Mn5Rh4Te4 (P-43m) | r²SCAN+rVV10 (remark: the magnetic order is undecided) | magnetic moment per atom 1.02 Bohr magnetons per atom
MgV$_{2}$O$_{3}$ (P6$_{3}$/mcm) | r²SCAN+U | magnetic moment per atom 0.00 Bohr magnetons per atom
ThOTe (R-3m) | r²SCAN+rVV10 | magnetic moment per atom 0.00 Bohr magnetons per atom
ScHf$_{3}$AuZn (P4mm) | r2SCAN | magnetic moment per atom 0.00 Bohr magnetons per atom